Q: What does vdW-DF-cx give for rhombohedral Ag1 Br3 [R-3m] (remark: doubtful: it relaxed to a cell whose proportions differ from the given one's by over 8%)?
A: The lowest optical phonon at the zone centre (negative if imaginary) is 53.86 cm⁻¹.

Q: What does r2SCAN+rVV10+SOC give for trigonal Mg3 S5 Te3 Zn5 [P3m1]?
A: The calculated smallest direct gap is 0.557 eV.

Q: What does r2SCAN give for tetragonal ordered Sc0.8Al0.2N [I4/m] (remark: without LO-TO splitting)?
A: The highest zone-center phonon frequency is 610 cm-1.

Q: What does HSE06 give for tetragonal Ca1 N2 Sr1 Zn1 [I4mm]?
A: The lattice constant a is 3.732 Å, the lattice constant c is 12.73 Å, the density is 4.141 g/cm³ and the mean distance to the nearest neighbour is 2.085 Å.

Q: What does r2SCAN give for ZrO2 [P42/nmc] (+1% uniaxial strain along [100])?
A: The lowest optical phonon at the zone centre (negative if imaginary) is 73.75 cm⁻¹, the mean lattice thermal conductivity at 300 K is 5.049 W/(m K), the lattice thermal conductivity across the c axis at 300 K is 5.626 W/(m K), the lattice thermal conductivity along the c axis at 300 K is 3.896 W/(m K) and the mean lattice thermal conductivity at 300 K with a single isotope of each element is 5.065 W/(m K).
As measured, unstrained ZrO2 (P42/nmc) has a thermal conductivity of 2.3 W/(m K) (TZP ceramic). As measured, unstrained ZrO2 (tetragonal (Y-TZP), P42/nmc) has a thermal conductivity of 3 W/(m K) (ceramic, yttria-stabilised). As measured, unstrained ZrO2 (tetragonal, P42/nmc) has a thermal conductivity of 2.5 W/(m K) (ceramic, 293 K, Y2O3-stabilised (Y-TZP)).

Task: estimate the r2SCAN result for monoclinic As3 Cu2 P1 Y2 Zn2 [Cm].
Answer: shortest distance from Y to its first shell of neighbours 2.832 Å and longest distance from Y to its first shell of neighbours 3.537 Å

Q: What does HSE06 give for hexagonal Ag1 Si1 Zr1 [P-6m2] (remark: doubtful: it includes the strain energy of another functional's geometry)?
A: The formation energy is -0.35 eV/atom.

Task: estimate the PBEsol result for trigonal Ca2 La1 O3 [P-3m1].
Answer: formation energy -2.96 eV/atom

Task: estimate the LDA result for tetragonal La1 Sn2 [I41/amd].
Answer: lowest optical phonon at the zone centre (negative if imaginary) 18.95 cm⁻¹

Q: What does EV93 give for orthorhombic Br4 Cu2 K1 Li1 [I222] (+1% axial strain in the [010] direction)?
A: The calculated band gap is 2.40 eV.

Task: estimate the PBEsol result for monoclinic In1 Pd1 Pt1 [C2/m].
Answer: density of states within about 0.2 eV of the Fermi level 0.329 states/eV per atom, shear modulus (Hill average) 57.09 GPa, Young's modulus (Hill average) 154.8 GPa, Poisson's ratio (Hill average) 0.356, longitudinal speed of sound in a polycrystal 4.243 km/s and transverse speed of sound in a polycrystal 2.009 km/s

Q: What does r2SCAN give for tetragonal Ga1 In2 P3 [I-4m2] (biaxially strained by -1.5% in the (001) plane)?
A: The strain normal to the (001) plane is 1.471 %.

Task: estimate the r2SCAN result for tetragonal Co1 Fe2 Mn1 [I4/mmm] (remark: doubtful: it relaxed to a cell whose proportions differ from the given one's by over 8%).
Answer: net magnetic moment 2.70 μB/atom

Q: What does PET-OMat-S (machine-learned potential) give for tetragonal Si2 Sn1 [I-4m2] ((001) biaxial strain, ε∥ = +2%, ε⊥ = 0)?
A: The energy relative to the unstrained cell is 8.744 meV/atom and the mean in-plane stress, positive in tension is 2.671 GPa.

Task: estimate the PBEsol result for monoclinic Ba1 Be1 Ge1 O4 [Cm].
Answer: formation energy -2.48 eV/atom

Task: estimate the MACE-MPA-0 (machine-learned potential) result for trigonal Ba3 Fe1 Nb2 O9 [P-3m1].
Answer: volume 14.5 Å³/atom

Task: estimate the r2SCAN result for monoclinic Bi1 Nb1 O6 Pb2 [C2/m].
Answer: mean electron effective mass 0.47 m_e

Q: What does PBEsol give for rhombohedral Al2 B4 Hf3 [R32] (-1.6% axial strain in the [1-100] direction)?
A: The density of states within about 0.2 eV of the Fermi level is 0.126 states/eV per atom, the energy relative to the unstrained cell is 2.822 meV/atom and the uniaxial stress, positive in tension is -4.682 GPa.

Task: estimate the r2SCAN result for tetragonal Au2 Cu1 In1 [P4/mmm].
Answer: density 13.94 g/cm³, mean distance to the nearest neighbour 2.847 Å, lattice constant a 4.228 Å, lattice constant c 3.813 Å and mean distance from the Cu site to its 12 nearest neighbours 2.894 Å

Task: estimate the r2SCAN result for RbLi2InBr5Cl [P1].
Answer: density 3.353 g/cm³, mean distance to the nearest neighbour 2.693 Å, lattice constant a 6.748 Å, lattice constant b 6.760 Å, lattice constant c 8.872 Å and mean distance from Cl to its 3 nearest neighbours 2.572 Å

Q: What does PET-MAD-S 1.6 (machine-learned potential) give for trigonal As2 Ga3 In1 P2 [P3m1] (under an applied pressure of 4 GPa)?
A: The lowest optical phonon at the zone centre (negative if imaginary) is 45.59 cm⁻¹.

Task: estimate the PBEsol result for rhombohedral B1 In4 Sb5 [R3m] (remark: without LO-TO splitting).
Answer: highest zone-center phonon frequency 520 cm-1

Task: estimate the r2SCAN+rVV10 result for tetragonal Ir1 Ni1 Sn4 [P4/mmm] (lattice parameters set to CoNiSn4 values).
Answer: density of states within about 0.2 eV of the Fermi level 0.243 states/eV per atom

Q: What does r2SCAN give for YInCO [P63mc]?
A: The static dielectric constant is 20.0.